Computed values

| crystal | space group | method | wavelength (dip in reflectance) [nm] | reflectance (dip in reflectance) [%] |
|---|---|---|---|---|
| V2CuAl | P21/m | DFT-r2SCAN | 630 | 54 |
| LaMgAgIn | F4̄3m | DFT-r2SCAN | 460 | 54 |